DFT-r2SCAN predicts that Al diffusion by exchange with a vacancy in Ni₂Si (space group Pnma, orthorhombic) (substitutional on the Ni site, paired with a Ni vacancy, b < a < c setting) (remark: not checked against measurements; activation energies built on it missed their lab check) has an activation energy for migration in the [100] direction of 1.38 eV, an upper bound on the 3D migration barrier of 1.62 eV and a highest transition-state energy among the impurity hops, referenced to the ground-state impurity–vacancy complex of 1.17 eV.
DFT-r2SCAN gives Hf migration by the vacancy mechanism in Ni2Al3 (space group P-3m1) (on Al's site, paired with a vacancy of Al) (remark: not checked against measurements; an upper bound; activation energies built on it missed their lab check) a migration energy in the (001) plane of 1.32 eV, an upper bound on the 3D migration barrier of 1.63 eV and a highest transition-state energy among the impurity hops, referenced to the ground-state impurity–vacancy complex of 0.53 eV.
RPBE on r²SCAN geometries gives Rh hopping between interstitial positions in TaN (space group P6̄m2, hexagonal) (remark: not checked against measurements) a migration energy in the (001) plane of 2.26 eV, an upper bound on the 3D migration barrier of 3.61 eV and a highest saddle-point energy along the Rh diffusion path relative to bulk Rh of 12.71 eV.
RPBE predicts that the Ti adatom on Si/Ti-terminated C54 TiSi2(100) (ideal cut, with a the shortest axis and c the longest) (remark: the same calculation in r2SCAN missed its lab check on pure metals' adatoms; a lower path may exist; may depend on the cell's size; uses lower magnetic states in which it wasn't relaxed; this ideal face wouldn't be stable in equilibrium; the path runs obliquely to this direction) has a migration energy E_m for motion across [01̄1] of 2.01 eV and a transition-state energy above the lowest-lying metastable state on the migration path across [01̄1] of 0.81 eV.
optB86b-vdW on r²SCAN geometries gives Ge hopping between interstitial positions in MoP (space group P6̄m2, hexagonal) (remark: not checked against measurements) a migration energy in the (001) plane of 1.49 eV, an activation energy for migration in three dimensions of 1.50 eV, a highest saddle-point energy along the Ge diffusion path relative to bulk Ge of 7.20 eV, an E_int − E_min, with E_int for the true interstitial and E_min for the lowest-energy form, on a host site of 0.99 eV and an E_m for the direct interstitial mechanism, solute never residing on a host site of 0.50 eV.
DFT-PBEsol gives an adatom of tantalum on the C40 TaSi₂(101̄2) surface whose outermost layer is silicon (most stable termination, unreconstructed) (remark: the same calculation in r2SCAN missed its lab check on pure metals' adatoms; its lowest form is Ta on Si's site plus Si adatom; a lower path may exist; uses lower magnetic states in which it wasn't relaxed; this ideal face wouldn't be stable in equilibrium) a migration energy barrier in the [010] direction of 1.64 eV, an E_f + E_m, diffusion ∥ [010], stoichiometric, 300 °C of 3.25 eV, a migration energy barrier E_m along [010] with respect to the path's lowest metastable configuration of 1.28 eV, an E_TS − E(unreconstructed defect) for migration along [010] of 1.23 eV, a migration energy E_m for motion across [010] of 2.63 eV and a ΔE_f + ΔE_m for diffusive transport perpendicular to [010], stoichiometric crystal at 300 °C of 4.24 eV.
RPBE on r²SCAN geometries predicts that Zn migration by the vacancy mechanism in IrAl (space group Pm-3m) (on Al's site, paired with a vacancy of Al) (remark: not checked against measurements; an upper bound; activation energies built on it missed their lab check) has an activation energy for migration in three dimensions of 2.14 eV and a highest transition-state energy among the impurity hops, referenced to the ground-state impurity–vacancy complex of 1.77 eV.
DFT-r2SCAN gives Re hopping between interstitial positions in TiC (space group Fm3̄m, cubic) (remark: not checked against measurements) an activation energy for migration in three dimensions of 1.26 eV, a highest saddle-point energy along the Re diffusion path relative to bulk Re of 10.18 eV, an E_int − E_min, with E_int for the true interstitial and E_min for the lowest-energy form, on a host site of 0.72 eV and an E_m for the direct interstitial mechanism, solute never residing on a host site of 1.33 eV.